1. tetragonal W2N of β-Mo2N type, bare (001) surface, ordered monolayer of the amine C8H19N (R-NH2 → RNH2*, R = octyl): rev-vdW-DF2 (remark: this kind of calculation missed its lab check) packing density with the lowest energy per molecule (out of 3.64 and 5.46) 3.64 molecules/nm²
2. near-interface V_N–H defect in the SiO2/GaN(1-100) stack, 0.5 Å into the GaN from interface 1: HSE06 (remark: one site in one model; includes a wider rearrangement of the stack; not checked against measurements) binding energy (positive if bound) relative to a free H atom (charge -2 before and after) 2.69 eV
3. Ru(acac)2(CO)2 adsorbed on Al-terminated RuAl(100) precovered with 22.3 Ru per nm², 1.61 nm² cell, acac: acetylacetonate: rev-vdW-DF2 (remark: this method missed its lab check on clean surfaces; the program warned about an electronic state; the search may have missed a lower arrangement of the layer) adsorption energy (negative if bound) -5.18 eV
4. the reaction Al(CH3CH(CH2)CH3)(EtCp)* → Al(CH3CH(CH2)CH3)* + (EtCp)* on Al-terminated Ni2Al3(10-11): harmonic transition-state theory on r2SCAN+rVV10//rev-vdW-DF2 (remark: the same calculation in rev-vdW-DF2 missed its lab check on barriers; no saddle, as the path falls straight to the products) log10 of the backward rate constant in s⁻¹ (300 °C, per site at unit coverages) 3.8
5. surface reaction CH3OH_ads → CH2OH_ads + H_ads on Ru(0001) with 2.0 × 10¹⁴ cm⁻² of preadsorbed CH2CHCHCH2, 1.02 nm² cell: r2SCAN+rVV10//rev-vdW-DF2 (remark: the same calculation in rev-vdW-DF2 missed its lab check on clean surfaces' barriers) activation barrier from the adsorbed reactant 0.73 eV, reverse activation barrier from the separately adsorbed products 1.00 eV
6. a single Sn adatom at an A step (with a square microfacet) of Rh(111): RPBE (remark: the same calculation in r2SCAN+rVV10 missed its lab check on barriers) hopping barrier on the upper terrace 0.114 eV, hopping barrier along the step's foot 0.404 eV, barrier for descending the step by a hop, from its upper edge 0.382 eV, Ehrlich-Schwoebel barrier by a hop (descent saddle less terrace saddle) 0.333 eV, barrier for descending the step by exchange, from its upper edge 0.689 eV, Ehrlich-Schwoebel barrier by exchange (descent saddle less terrace saddle) 0.639 eV
7. bixbyite In2O3 (Ia-3), Co on In's site, S6-symmetric In site, charge +1, 1 unpaired electron: HSE06 (partly with r2SCAN force constants) + T-matrix (remark: not checked against measurements; the defect's scattering is probably a little low; a charged defect's resonance can depend on the cell's size; leaves out scattering by the defect's spin or reorientation; the change in the bonds probably reaches beyond the atoms calculated) lowest resonant phonon-scattering frequency (sharp or broad, from the scattering phase shifts) 4.7 THz
8. w-AlN, v_Al–Hf_Al, charge 0, spin 1, about Cs symmetry, nucleus: N with 3 Al at 1.87 to 1.89 Å, with the most spin, mean of 2 alike: HSE06 principal ¹⁴N hyperfine value (smallest in size) -4.48 MHz, principal ¹⁴N hyperfine value (middle in size) -4.59 MHz, principal ¹⁴N hyperfine value (largest in size) 52.3 MHz, core-polarization part of the isotropic ¹⁴N hyperfine coupling -18.8 MHz
9. buckled-dimer Si0.5Ge0.5(100)p(2×2) surface without adsorbates, surface Si atom (bonded to 2 Si and Ge, and to F of the adsorbate; 0.5 Å below the adsorbate-free surface's top heavy atom) beside reacted SF6 (split into F3S (on Ge), F (on Ge) and 2 × F (on Si)), coverage 0.82 per nm²: HSE06 ΔSCF on r2SCAN+rVV10 geometries (remark: its lab check passed, but had no case like this; one random arrangement of the alloy; other products may be lower) core-level Si 2p3/2 binding energy (from the vacuum level of the adsorbate-free surface, calibrated to one measured line) 105.30 eV, core-level Si 2p3/2 binding-energy shift (relative to the substrate's own line) 1.08 eV
10. reconstructed OH-terminated amorphous InGaZnO4 after substitution of OH by F at an areal density of 1.7 nm⁻², recoil ejection of F from the surface, kick along the outward normal to the F atom, which has 1 F-In bond to the surface and lies 0.55 Å below the highest atom, 1.16 nm² cell at 0 K: PBEsol on r2SCAN geometries (remark: not checked against measurements; a learned potential made the glass) frozen-atom removal energy (to take neutral F far away with every atom frozen) 5.25 eV
11. Nb2N (P-31m), In migration by the vacancy mechanism, on Nb's site, paired with a vacancy of Nb: PBEsol on r2SCAN geometries (remark: not checked against measurements; activation energies built on it missed their lab check) migration barrier (within the (001) plane) 3.38 eV, upper bound on the migration barrier (in all three dimensions) 3.77 eV, top of the highest hop in which the guest moves (above the lowest guest-vacancy pair) 0.92 eV
12. amorphous In-Zn oxide (In:Zn = 1:2), O atom (bonded to 2 In and 2 Zn; 3.61 Å from the defect) at an O vacancy holding two H (charge +2; as one H on metal and a hydroxyl; the missing O was bonded to 2 In and 2 Zn; nearest metals In at 2.1 Å, Zn at 2.1 Å, Zn at 2.4 Å, In at 2.8 Å and Zn at 3.0 Å): HSE06 on r2SCAN geometries (remark: such values missed their lab check; a learned potential made the glass) quadrupole coupling C_Q of ¹⁷O -2.51 MHz